Crystal  Space group  System  Functional  Remark  Result
non-crystalline In-Ga oxide of metal composition In:Ga = 2:1  -  O atom (neighbours Ga at 1.79 Å (which has 4 O), In at 2.04 Å (5 O), In at 2.27 Å (4 O); 3.27 Å from the defect) at an O vacancy (charge 0; the missing O was bonded to 2 In and 1 Ga; nearest metals In at 1.7 Å, In at 1.9 Å, Ga at 2.0 Å, In at 3.6 Å and In at 3.8 Å), 1 eV smearing, energy calibration from the experimental ZnO peak position  r2SCAN with half a core hole  such values missed their lab check; a learned potential made the glass  oxygen K-edge XAS onset (0.25 Mb cross-section threshold) 531.45 eV; center of mass of the O K-edge XAS spectrum between 528 and 548 eV 538.74 eV; O K-edge NEXAFS peak position (1st of 4) 533.7 eV; O K-edge NEXAFS peak energy (2nd peak out of 4) 535.5 eV; O K-edge XANES peak position (peak 3 of 4) 537.9 eV; position of the 4th of 4 absorption peaks at the O K edge 544.2 eV
MoSi₂ (moly disilicide)  #139  decohesion at a (001) layer of selenium atoms substituting for silicon, C11b-type structure, Se coverage 2.44 nm⁻² (1 per 4 in-plane primitive cells), neutral supercell, cut across a 1.33 Å interplanar gap, both faces Si-terminated  r2SCAN  -  decohesion energy without relaxation at a separation of 0.25 Å beyond the equilibrium interplanar spacing 0.345 J/m²; decohesion energy without relaxation at a separation of 0.45 Å beyond the equilibrium interplanar spacing 0.884 J/m²; decohesion energy without relaxation at a separation of 0.54 Å beyond the equilibrium interplanar spacing 1.150 J/m²; decohesion energy without relaxation at a separation of 0.65 Å beyond the equilibrium interplanar spacing 1.474 J/m²; decohesion energy without relaxation at a separation of 0.9 Å beyond the equilibrium interplanar spacing 2.140 J/m²; decohesion energy without relaxation at a separation of 1.4 Å beyond the equilibrium interplanar spacing 3.066 J/m²
O vacancy near the interface of a-SiO₂ on ML MoS₂  -  7.3 Å from interface 2 in a-SiO₂, coordinated by 2 Si  HSE06+D3(BJ)  one site in one model; a metastable level; not converged with the cell's size; this method missed its lab check; includes rebonding  mass-weighted atomic displacement on charge capture or emission, ΔQ (+2/+1) 28.7 amu^½ Å
the gas-phase oxidative addition Rh(C2H4)2(acac) + HF → RhH(C2H4)2(acac)F  -  acac: acetylacetonate  ωB97X-D3(BJ)  -  entropy of reaction at 298 K and 1 bar -128.8 J/(mol K); zero-point energy correction to the reaction enthalpy 2.7 kJ mol⁻¹
Ta (elemental tantalum)  #229  random substitution of tantalum by niobium, 12.0 defects per 100 lattice sites  PBEsol  -  typical d_NN(Nb–Nb) 3.07 Å; typical separation of Nb from its nearest Ta neighbour 2.82 Å; typical d_NN(Ta–Ta) 2.82 Å
alpha-aluminum(III) oxide  -  Niᵢ center, charge +1, spin 1/2, about Ci symmetry, nucleus: Al with 6 O at 1.84 to 1.99 Å, 3.68 Å from the atom with the most spin, mean of 2 alike  r2SCAN on HSE06 geometries  the isotropic part lacks core polarization  isotropic hyperfine parameter a for ²⁷Al 4.24 MHz; ²⁷Al dipolar hyperfine coupling b (A_∥ = a_iso + 2b) 0.66 MHz
reaction NH* → H* + N* on Sc/Si-terminated ScSi(010) (axes c < a < b)  -  -  harmonic transition-state theory on rev-vdW-DF2  this method missed its lab check on barriers  log10 of the backward rate constant in site⁻¹ s⁻¹ at 300 °C and unit coverages 1.7
N interstitial near the SiO₂/Si₃N₄ interface  -  1.1 Å from interface 2 on the a-SiO₂ side, q = +1: 1 N + 1 Si neighbours, q = -3: 3 Si neighbours  HISS  one site in one model; a metastable level in HSE06; includes a wider rearrangement of the stack; the defect moves or rebonds away from this site; not converged with the cell's size; the same calculation in HSE06 missed its lab check  E_t − E_v (-1/-2), a-Si₃N₄ 4.00 eV
amorphous InGaZnO₄ with 6.9 OH groups/nm²  -  surface O atom (bonded to Ga and In, and to Sn of the adsorbate; 0.4 Å below the adsorbate-free surface's top heavy atom) beside the adsorbed product of the step O-H* + O-Sn(NMe2)3* → (O)2Sn(NMe2)2* + HNMe2 (earlier: Sn(NMe2)4 binds at O-H and loses NMe2 as HNMe2), at a coverage of 0.86/nm²  PBEsol ΔSCF on r2SCAN+rVV10 geometries  its lab check passed, but had no case like this; one small patch, and a learned potential made the glass; the surface is metastable, as it has a lower form; the product may have lower forms  O 1s binding energy (referenced to the vacuum level of the adsorbate-free surface, calibrated to one measured line) 535.17 eV; XPS chemical shift of O 1s from the substrate component 0.52 eV
non-crystalline In-Ga oxide of metal composition In:Ga = 1:1  -  O atom (neighbours Ga at 1.86 Å (which has 5 O), In at 2.07 Å (4 O), In at 2.16 Å (5 O); 2.78 Å from the defect) at an O vacancy (charge 0; the missing O was bonded to 3 In and 1 Ga; nearest metals Ga at 1.6 Å, In at 2.1 Å, In at 2.3 Å, In at 2.6 Å and In at 3.2 Å)  LAK with a full core hole on r2SCAN geometries  such values missed their lab check; a learned potential made the glass  O K-edge absorption onset shift relative to the same atom without the defect -0.06 eV; O K-edge absorption centroid shift relative to the same atom without the defect -0.12 eV
Co (cobalt metal)  #194  under [21̄1̄0] uniaxial tensile stress  RPBE  -  true stress in tension at 8.1% strain 8.75 GPa; true stress in tension at 8.8% strain 8.50 GPa; true stress in tension at 10% strain 7.79 GPa
α-cristobalite SiO₂(101) with a surface NH₂ density of 4.9 nm⁻²  -  etch step (*O)3Si(NH2) + HF(g) + H2O(g) → (*O)3SiF + H2O(g) + NH3(g) (HF replacing NH2, with H2O as the proton's relay), 1.63 nm² surface cell  RPBE//r2SCAN+rVV10  not checked against measurements; the surface is metastable, as it has a lower form  coadsorption energy E_coads of both reactant molecules (negative = bound) -0.73 eV; E(separated products) − E(separated reactants) -0.78 eV; ΔE_rxn (separated reactants → separated products, best site found) -0.91 eV; adsorbed product complex energy with respect to the isolated reactants -1.00 eV; total desorption energy of the two gaseous products 0.22 eV